WMoSi4 (Cmmm), (010) surface, 15.7 Å film / AM05 / work function: 4.35 eV
WMoSe2Te2 (Pm) / PBE+D3(BJ) / lattice constant a: 6.108 Å / lattice constant b: 3.361 Å / lattice constant c: 13.33 Å / β of the conventional cell: 96.00 °
NdLaBr4 (C2/m, monoclinic) / LDA / largest spin moment on one atom: 3.627 μB
LuTlPI, sheet / TPSS (remark: doubtful) / ionization energy: 5.31 eV
AlGaPAs (Pmc21, orthorhombic), (010)-oriented surface, t_film = 6.8 Å / HSE06@PBE / electron affinity: 3.67 eV
Ta2O5 (C2/m, monoclinic), Sn_Ta defect, dopant: Sn, 12.5% / r²SCAN / lattice constant a: 8.850 Å / lattice constant b: 6.649 Å / lattice constant c: 6.098 Å / mean distance from the doped site to its 5 nearest neighbours: 1.995 Å / change in volume per atom: 7.242 %
B3BiAsSb (P3m1, trigonal), (11-20)-oriented surface, t_film = 3.7 Å / PBEsol / ionization energy: 4.89 eV
Al2NP (P3m1, trigonal), Ge_P defect, 1-in-9 replacement / HSE06 (remark: doubtful) / net spin moment of the cell: 0.250 μB / largest spin moment on one atom: 0.064 μB
Si3CGe2 (P3m1, trigonal), Sb_Si defect (next to 1 C), 1-in-12 replacement / PBEsol / lattice constant a: 3.683 Å / lattice constant c: 9.122 Å / mean distance from the doped site to its nearest neighbour: 2.182 Å / change in volume per atom: 3.314 %
alpha-SnO (P4/nmm, tetragonal), 2D form, 3-layer stack / r2SCAN+D3(BJ) / electron affinity: 3.78 eV; vs observed: SnO (P4/nmm): electron affinity 3.8 eV (printed film about 4 nm thick, UPS)
B2 LaHg, neutral V_Hg defect, Hg-rich case, periodic cell with 32 atoms / r2SCAN+rVV10 (remark: doubtful: it includes the strain energy of another functional's geometry) / formation energy: 1.70 eV
TiTa2Si6 (C222, orthorhombic), (001)-oriented surface, t_film = 13.1 Å / vdW-DF2 / density of states within about 0.2 eV of the Fermi level: 0.593 states/eV per atom
rocksalt LaSe, (110)-oriented surface, t_film = 8.5 Å / MACE-MPA-0 (machine-learned potential) / surface energy: 0.83 J/m2
Sn4HfGe3N8 (Pm, monoclinic) / PBE (remark: doubtful: it includes the strain energy of another functional's geometry) / energy of mixing from SnGeN2 and SnHfN2 in the Ima2 structure: 2.088 meV/atom
NiSi, thin (001)-oriented layer, approximately 11 Å thick, with Co on the outermost Ni sites / optB88-vdW / density of states within about 0.2 eV of the Fermi level: 0.377 states/eV per atom
Ga2AlN2P (Cm, monoclinic) / MACE-MPA-0 (machine-learned potential) / shear modulus (Hill average): 55.70 GPa / Young's modulus (Hill average): 142.2 GPa / Poisson's ratio (Hill average): 0.276 / Vickers hardness (empirical estimate): 8.410 GPa
Bi3SbTe6, Sn_Bi defect (site 2 of 3) in a sheet, 1-in-6 replacement / optB86b-vdW (remark: doubtful: it includes the strain energy of another functional's geometry) / substitution energy: 0.27 eV
Al4Se3S (P3m1, trigonal), As_S defect, dopant: As, 25% / PBE+D3 / largest spin moment on one atom: 0.130 μB
CoAgAl2 (P4/mmm, tetragonal), (001) biaxial strain ε∥ = -2.4%, ordered-cell indexing / revPBE / density of states within about 0.4 eV of the Fermi level: 0.391 states/eV per atom / spin polarisation near the Fermi level: 10.80 % / largest spin moment on one atom: 0.396 μB
CoPtNi (Imm2), (100) surface, 6.6 Å film / PBE / surface energy: 2.09 J/m2
In4GaP4As (Cm, monoclinic), (010)-oriented surface, t_film = 6.2 Å / PBE+D3(BJ) (remark: doubtful: it includes the strain energy of another functional's geometry) / surface energy: 0.86 J/m2
LaNiAlSb (Pmn21), (100) surface, 8.5 Å film / PBE / mean distance to the nearest neighbour: 2.626 Å / distance between the film's outermost nuclei: 6.657 Å / shortest distance between two atoms: 2.417 Å
Mg4AsCl5 (P-62m) / r²SCAN (remark: doubtful) / hole mass (harmonic mean over directions): 4.399 m_e
zincblende AlN, (110)-oriented surface, t_film = 6.2 Å / PBE (remark: doubtful: it includes the strain energy of another functional's geometry) / surface energy: 2.37 J/m2